Calculated properties

monoclinic HfO2 in P21/c, Si on Hf's site next to interstitial H, net spin 0 μB at charge +1 and 1 μB at charge 0 | HISS (remark: one charge is never the lowest (negative U); the host also self-traps holes; such values missed their lab check) | vertical PL energy, valence band hole captured by the defect at q = 0 1.97 eV
titanium on the silicon site near the SiO₂/Si₃N₄ interface, 1.1 Å into the amorphous SiO2 from interface 2, at a site bonded to 1 N + 3 O, Fermi level at the VBM of amorphous Si3N4, against hcp Ti and Si | r²SCAN (remark: one site in one model; not checked against measurements) | E^f (q = 0) -0.69 eV | E^f (q = -1) 1.73 eV
silicon (100)-(2×1) with a single chlorine on each dimer atom, etch step Cl(g) → Cl (on its neighbour Si), with none of the surface's bonds parted (the first reaction of Cl• near the Si-Si back bond of (*O)(*Si)(*SiCl)SiCl; O inserted in one of its back bonds), 1.18 nm² surface cell | r2SCAN+rVV10 (remark: not checked against measurements; without the halogen atom's spin-orbit coupling) | pre-reaction adsorption energy, negative for a bound state -0.29 eV
gas-phase dissociative electron attachment e⁻ + SbCl3(SMe2) → SbCl2(SMe2) + Cl⁻ | PBE0-D3(BJ)//ωB97X-D3(BJ) (remark: not checked against measurements) | thermochemical threshold E_th(0 K) -0.09 eV
Pd₂Al₃ in P-3m1 | RPBE on rescaled r2SCAN geometries (remark: not checked against measurements) | area-normalized bulk ballistic conductance G_bal/A along [0001] at room temperature 0.456 ×10¹⁵ S/m²
CCHCHC on Rh(100) | rev-vdW-DF2 (remark: this method missed its lab check) | formation energy (reference species: CH₄(g), H₂(g)) 3.50 eV
siloxane-terminated α-quartz SiO₂(0001), bare, etch step (*O)3SiF + H2O(g) → (*O)2SiF(OH) + *OH (H2O breaking the Si-O back bond; once the site has reacted with 1 HF), 1.44 nm² surface cell | rev-vdW-DF2//r2SCAN+rVV10 (remark: not checked against measurements) | pre-reaction adsorption energy (negative = favorable) -0.26 eV | ΔE (separated reactants → product) 0.08 eV | E(product) − E(separated reactants) at the best site found -0.01 eV
clean RuAl(110) surface, surface Al atom (bonded to 6 Ru and 4 Al, and to 2 C and Co of the adsorbate; 0.2 Å below the adsorbate-free surface's top heavy atom) beside intact adsorbed dicobalt hexacarbonyl tert-butylacetylene, surface coverage 1.00 nm⁻² | r2SCAN ΔSCF on r2SCAN+rVV10 geometries (remark: its lab check passed, but had no case like this; partly dissociated, with a bond stretched by over 18%; at best metastable, as a reacted form is lower) | aluminum 2p3/2 core-electron binding energy shift (ΔCEBE) from the same level in the substrate 0.63 eV | initial-state component of the Al 2p3/2 binding energy shift with respect to the substrate line 0.67 eV | final-state contribution to the Al 2p3/2 core-level shift relative to the substrate peak -0.04 eV
cubic In₂O₃, defect pair of F in an interstitial position and Zr substituting for In, charge +1, spin 1/2, on the In site with 6 O at a mean 2.19 Å, about C1 symmetry, nucleus: O with 4 In at 2.13 to 2.23 Å, 2.62 Å from the atom with the most spin | r2SCAN on HSE06 geometries (remark: a lower, rearranged state exists; in a test radical the isotropic part was over 25% off the all-electron value) | Fermi contact hyperfine coupling a_iso of ¹⁷O -16.8 MHz | anisotropic part b of the ¹⁷O hyperfine interaction (A∥ = a_iso + 2b) -17.4 MHz
hydroxylated hexagonal La₂O₃(0001) surface at a coverage of 10.0 OH nm⁻², O atom (in C3H7AlO; bonded to C and Al) of the adsorbed product of the step O-H* + O-AlMe(OiPr)* → (O)2Al(OiPr)* + CH4 (earlier: AlMe2(OiPr) monomer binds at O-H and loses Me as CH4), surface coverage 0.83 nm⁻² | r2SCAN ΔSCF on r2SCAN+rVV10 geometries (remark: not checked against measurements; one of several forms of this termination; the surface is metastable, as it has a lower form; the product may have lower forms) | initial-state part of the O 1s shift (relative to O bonded to C and Al in gaseous AlMe2(OiPr)) -0.89 eV
α-Al2O3 in R-3c, C on Al's site next to a vacancy of O, net spin 0 μB at charge +3 and 1 μB at charge +2, in a metastable form at charge +2 | HISS (remark: it has rearranged away from the named sites; one charge is never the lowest (negative U); an unsure charge correction; such barriers missed their lab check, and real ones can be far lower) | Marcus activation energy for electron capture by the defect in charge state +3 1.11 eV | classical hole capture barrier at charge +2 from the configuration coordinate diagram 1.19 eV | Marcus barrier for hole capture in charge state +2 1.17 eV
ordered AlSb₀.₁₂₅As₀.₈₇₅ in F-43m, Ba substituting for Al, ordered alloy, 16e, As×4 at 2.48 Å on average | DD-RSH-CAM (remark: a charge may not be stable; this method missed its lab check) | highest stable charge state 1 e | lowest thermodynamically stable charge state -1 e
β-Si₃N₄(0001) with OH at 6.0 × 10¹⁴ cm⁻² and NH at 6.0 × 10¹⁴ cm⁻², ordered monolayer of the silanetriol C7H10O3Si (O-H* + R-Si(OH)3 → O-Si(OH)2R* + H2O, R = benzyl) | BEEF-vdW on rev-vdW-DF2 geometries (remark: this kind of calculation missed its lab check; the silanes aren't cross-linked) | preferred areal density based on per-molecule energy (2 versus 4) 2.00 molecules/nm²
clean Al(111) single-crystal surface, ordered monolayer of the phosphonic acid C4H11O3P (R-PO(OH)2 → RPO3H* + ½ H2, R = butyl) | r2SCAN+rVV10 on rev-vdW-DF2 geometries (remark: this kind of calculation missed its lab check) | grafting density σ with minimum energy per molecule (σ = 3.63, 4.15 or 4.84) 4.15 molecules/nm²
OH-terminated anatase TiO₂(001) (4.7 terminal OH nm⁻²), surface O atom (bonded to H and 2 Ti; 1.2 Å below the adsorbate-free surface's top heavy atom) beside intact adsorbed Hf(OMe)4, surface coverage 0.78 nm⁻² | HSE06 ΔSCF on r2SCAN+rVV10 geometries (remark: its lab check passed, but had no case like this; the real surface's full reconstruction is left out) | O 1s BE (vs. E_vac of the adsorbate-free surface, one-point calibration to experiment) 536.92 eV | oxygen 1s core-electron binding energy shift (ΔCEBE) from the same level in the substrate 1.17 eV
aqueous reaction GeF₃-NHGe(OH)₃ + F⁻ (Ge–N cleavage, cluster model of an oxidized Ge nitride surface), 3 added explicit waters, c(etchant) = 1 mol/L, along the associative path | ωB97M-V/SMD//B3LYP-D4 (remark: this method missed its lab check) | Δ‡G at 25 °C (greatest increase from the reactants or any preceding local minimum) 48.9 kJ/mol | log10(k_Eyring/s⁻¹) per bond at 25 °C with 1 mol/L etchant 4.2